Compound & Case & Functional & Remark & C$_{44}$ [GPa] & C$_{55}$ [GPa] & C$_{66}$ [GPa] \\
\hline
polar Pca2₁ phase of HfO$_2$ with 3.12 cat.% Mg and compensating vacancies on 1.56% of O sites & (001)-oriented film, ε = +3% (biaxial), one Hf$_{31}$MgO$_{63}$ special quasirandom structure, monodomain, x1 along the long cell axis, x3 along P referenced to fluorite & r²SCAN+rVV10 & not checked against measurements & 81 & 49 & 92 \\
polar Pca2₁ phase of ZrO$_2$ with 3.12 cat.% Sr and compensating vacancies on 1.56% of O sites & (001)-oriented film, ε = +1% (biaxial), one Zr$_{31}$SrO$_{63}$ special quasirandom structure, monodomain, x1 along the long cell axis, x3 along P referenced to fluorite & r²SCAN+rVV10 & not checked against measurements & 81 & 74 & 103 \\
polar Pca2₁ phase of Hf$_{0.5}$Zr$_{0.5}$O$_2$ with 6.25 cat.% Sc and compensating vacancies on 1.56% of O sites & (111)-oriented film, ε = -3% (biaxial), one Hf$_{15}$Zr$_{15}$Sc$_2$O$_{63}$ special quasirandom structure, monodomain, x1 along the long cell axis, x3 along P referenced to fluorite & r²SCAN+rVV10 & not checked against measurements & 88 & 95 & 130 \\
polar Pca2₁ phase of Hf$_{0.5}$Zr$_{0.5}$O$_2$ with 6.25 cat.% Ba and compensating vacancies on 3.12% of O sites & (111)-oriented film, ε = -2% (biaxial), one Hf$_{15}$Zr$_{15}$Ba$_2$O$_{62}$ special quasirandom structure, monodomain, x1 along the long cell axis, x3 along P referenced to fluorite & r2SCAN & not checked against measurements & 84 & 74 & 97 \\